compound	symmetry	theory	remark	result
PdCo2Nb3Si3	#156	r2SCAN	-	density 6.834 g/cm³; mean distance to the nearest neighbour 2.453 Å; lattice constant a 3.916 Å; lattice constant c 10.75 Å; mean distance from the Pd site to its 8 nearest neighbours 2.572 Å
cobalt carbodiimide (CoCN2)	#194	r2SCAN	-	density 4.642 g/cm³; mean distance to the nearest neighbour 1.431 Å; lattice constant a 2.987 Å; lattice constant c 9.163 Å; mean distance from the Co site to its 6 nearest neighbours 2.022 Å
Cu3BrI2	#44	PBEsol	-	density 5.863 g/cm³; mean distance to the nearest neighbour 2.488 Å; lattice constant a 4.136 Å; lattice constant b 12.39 Å; lattice constant c 5.797 Å; mean distance from the Cu site to its 4 nearest neighbours 2.525 Å
NbCu2CoAl2	Pmma	r2SCAN	-	density 7.061 g/cm³; mean distance to the nearest neighbour 2.488 Å; lattice constant a 4.230 Å; lattice constant b 2.824 Å; lattice constant c 13.10 Å; mean distance from the Cu site to its 14 nearest neighbours 2.798 Å
TiCoCuNi	F-43m	r2SCAN	doubtful: a missing or small moment may come from starting with too little spin, or none	density 8.036 g/cm³; mean distance to the nearest neighbour 2.486 Å; lattice constant a 5.742 Å; mean distance from the Ni site to its 8 nearest neighbours 2.486 Å
Sr3In4O9	R32	r2SCAN	-	density 6.091 g/cm³; mean distance to the nearest neighbour 2.216 Å; lattice constant a 5.801 Å; lattice constant c 24.30 Å; mean distance from the Sr site to its first shell of neighbours 2.547 Å
Pd2NiAu	#156	PBEsol	-	density 13.58 g/cm³; mean distance to the nearest neighbour 2.622 Å; lattice constant a 2.752 Å; lattice constant c 8.732 Å; mean distance from the Pd site to its first shell of neighbours 2.730 Å
CoMnSb3	#65	rev-vdW-DF2	-	density 7.598 g/cm³; mean distance to the nearest neighbour 2.606 Å; lattice constant a 8.795 Å; lattice constant b 12.56 Å; lattice constant c 3.793 Å; mean distance from the Sb site to its first shell of neighbours 2.633 Å
MgBa5	#65	r2SCAN	-	density 3.538 g/cm³; mean distance to the nearest neighbour 4.013 Å; lattice constant a 5.065 Å; lattice constant b 20.02 Å; lattice constant c 6.583 Å; shortest distance from Mg to another atom 3.890 Å
Ga2Si4O11	#2	HSE06+D3	-	density 3.057 g/cm³; mean distance to the nearest neighbour 1.638 Å; lattice constant a 5.266 Å; lattice constant b 5.267 Å; lattice constant c 9.656 Å; mean distance from the Ga site to its 5 nearest neighbours 1.895 Å
AgPrO3	#167	PBEsol	-	density 7.549 g/cm³; mean distance to the nearest neighbour 2.153 Å; lattice constant a 5.856 Å; lattice constant c 13.19 Å; mean distance from the Ag site to its 6 nearest neighbours 2.161 Å
Rh2LaSi2	#139	PBEsol	-	density 7.758 g/cm³; mean distance to the nearest neighbour 2.552 Å; lattice constant a 4.088 Å; lattice constant c 10.27 Å; mean distance from the La site to its 16 nearest neighbours 3.229 Å
Al2Cd2Te4Se	#164	r2SCAN+D3(BJ)	-	density 5.429 g/cm³; mean distance to the nearest neighbour 2.684 Å; lattice constant a 4.203 Å; lattice constant c 17.35 Å; mean distance from the Te site to its first shell of neighbours 2.652 Å
ordered Sn0.5Si0.25Ge0.25O2	#119	r2SCAN	-	density 5.844 g/cm³; mean distance to the nearest neighbour 1.754 Å; lattice constant a 6.525 Å; lattice constant c 6.222 Å; mean distance from the Sn site to its 8 nearest neighbours 2.189 Å
PbGe6S2Se5	#12	PBEsol	-	density 5.988 g/cm³; mean distance to the nearest neighbour 2.671 Å; lattice constant a 12.99 Å; lattice constant b 3.938 Å; lattice constant c 11.99 Å; β of the conventional cell 94.89 °
Ni4Ta3	#139	r2SCAN	-	density 13.49 g/cm³; mean distance to the nearest neighbour 2.574 Å; lattice constant a 3.143 Å; lattice constant c 19.39 Å; mean distance from the Ta site to its first shell of neighbours 2.796 Å
Cd3Ir4Si	#139	r2SCAN	-	density 15.13 g/cm³; mean distance to the nearest neighbour 2.677 Å; lattice constant a 4.373 Å; lattice constant c 13.02 Å; mean distance from the Cd site to its first shell of neighbours 2.889 Å
LaCoGe	I41md	r2SCAN	-	density 7.172 g/cm³; mean distance to the nearest neighbour 2.582 Å; lattice constant a 4.281 Å; lattice constant c 13.67 Å; mean distance from the Ge site to its 3 nearest neighbours 2.379 Å
Al2NiTi2	#160	PBEsol	-	density 4.610 g/cm³; mean distance to the nearest neighbour 2.630 Å; lattice constant a 2.836 Å; mean distance from the Ni site to its 6 nearest neighbours 2.525 Å
ordered Cd0.25Hg0.75S0.25Te0.75	#38	r2SCAN	-	density 7.087 g/cm³; mean distance to the nearest neighbour 2.708 Å; lattice constant a 4.542 Å; lattice constant b 9.098 Å; lattice constant c 12.80 Å; mean distance from the Cd site to its 4 nearest neighbours 2.793 Å
PbPt2Ge2	#194	r2SCAN	-	density 12.45 g/cm³; mean distance to the nearest neighbour 2.599 Å; lattice constant a 4.232 Å; lattice constant c 12.78 Å; mean distance from the Ge site to its 4 nearest neighbours 2.562 Å
Mo2NbC2	#166	r2SCAN	-	density 8.548 g/cm³; mean distance to the nearest neighbour 2.134 Å; lattice constant a 3.064 Å; lattice constant c 22.14 Å; mean distance from the Nb site to its 6 nearest neighbours 2.228 Å
CaMgRb2F6	#225	PBEsol	-	density 3.819 g/cm³; mean distance to the nearest neighbour 2.227 Å; lattice constant a 8.470 Å; mean distance from the Ca site to its 6 nearest neighbours 2.228 Å
ZnCu2CrN	#123	PBEsol	-	density 7.649 g/cm³; mean distance to the nearest neighbour 2.062 Å; lattice constant a 3.870 Å; lattice constant c 3.747 Å; mean distance from the Cu site to its 2 nearest neighbours 1.935 Å